orthorhombic LaNiGe3 (space group No. 65) was studied in r2SCAN, where its resistivity–mean free path product along the worst axis equals 57.6 ×10⁻¹⁶ Ω m².
Within r²SCAN+U, triclinic ScHfV2O6 (space group No. 1) is found to have a stiffness coefficient c45 of 2.3 GPa, a stiffness coefficient c46 of -4.0 GPa and a stiffness coefficient c56 of -7.4 GPa.
trigonal FrCm(SO4)2 (space group No. 147) was studied in r2SCAN, where its net magnetic moment equals 0.00 μB per formula unit.
Within r²SCAN+rVV10, monoclinic BaCuTaSe4 (space group No. 11) is found to have a centroid of the occupied Se 4p PDOS (E_VBM = 0) of -2.97 eV.